PBE predicts that Hf₂LuKO₆ [Pmm2, #25] (remark: doubtful) has a hole mass (harmonic mean over directions) of 1.909 m_e.
PBE predicts that Ga₂Li₂SiGe₃O₁₂ [P1, #1] (remark: doubtful) has a hole mass (harmonic mean over directions) of 3.572 m_e.
MS2 predicts that beta-Ge3N4 [P63/m] (+3% uniaxial strain along [0001]) has a hole mass (harmonic mean over directions) of 1.500 m_e.
PBEsol predicts that GeSi5C6 [P3m1] has a hole mass (harmonic mean over directions) of 0.596 m_e.
PBE gives CdHg2Zn2S5 [Imm2] (+1.5% biaxial strain in the (010) plane, other dimensions held) a hole mass (harmonic mean over directions) of 0.199 m_e, an energy relative to the unstrained cell of 3.696 meV/atom and a mean in-plane stress, positive in tension of 1.780 GPa.
r2SCAN predicts that Cd₂TeSe [Cm, #8] (ε_[010] = -1.5%, uniaxial) has a hole mass (harmonic mean over directions) of 0.243 m_e, an energy relative to the unstrained cell of 1.036 meV/atom and a uniaxial stress, positive in tension of -0.624 GPa.
r2SCAN+D3(BJ)-ATM predicts that Ti₃ZrO₈ [Cm, #8] (+2.4% isotropic strain within the (100) plane) (remark: doubtful) has a hole mass (harmonic mean over directions) of 5.439 m_e.
PBE gives Li₆NCl₃ [I4/m, #87] (using the Li₆NBr₃ cell parameters) (remark: doubtful) a hole mass (harmonic mean over directions) of 4.210 m_e.
PBEsol gives Al₂GaYN₄ [P3m1, #156] a hole mass (harmonic mean over directions) of 0.826 m_e.
mBJ predicts that SnHf₂SiO₈ [Cmm2, #35] has a hole mass (harmonic mean over directions) of 2.463 m_e.
PBE+D3(BJ) gives Ga₃InSe₄ [P3m1, #156] (under biaxial strain of -1.5% in the (0001) plane, other dimensions fixed) a hole mass (harmonic mean over directions) of 0.208 m_e, an energy relative to the unstrained cell of 4.283 meV/atom and a mean in-plane stress, positive in tension of -1.728 GPa.
PBE+D3 gives Ga₂In₃P₄As [R3m, #160] a hole mass (harmonic mean over directions) of 0.109 m_e.